With DD-PBE0 on HSE06 geometries, we obtain for Zr_Al–Ti_Al in wurtzite aluminium nitride (No. 186) (charge +1, spin 1/2, about Cs symmetry, nucleus: Al with 4 N at 1.86 to 1.90 Å, 3.23 Å from the atom with the most spin, mean of 2 alike) (remark: the isotropic part lacks core polarization) an a_iso(²⁷Al) of 4.58 MHz and an axial part b of the aluminum-27 hyperfine interaction (A∥ = A_iso + 2b) of 0.78 MHz.

With DD-PBE0 on HSE06 geometries, we obtain for Zn_Al–La_Al in α-aluminum(III) oxide (charge 0, spin 1/2, about C1 symmetry, nucleus: Al with 6 O at 1.80 to 1.98 Å, 1.97 Å from the atom with the most spin) (remark: the isotropic part lacks core polarization) an a_iso(²⁷Al) of -15.4 MHz and an axial part b of the aluminum-27 hyperfine interaction (A∥ = A_iso + 2b) of 0.60 MHz.

With r²SCAN on HSE06 geometries, we obtain for Ga_Ge–Al_Ge in rutile germanium(IV) oxide (charge 0, spin 1, about Cs symmetry, nucleus: Al with 6 O at 1.84 to 2.00 Å, part of the defect, 2.0 Å from the atom with the most spin) (remark: the isotropic part lacks core polarization) an a_iso(²⁷Al) of -7.77 MHz and an axial part b of the aluminum-27 hyperfine interaction (A∥ = A_iso + 2b) of 0.37 MHz.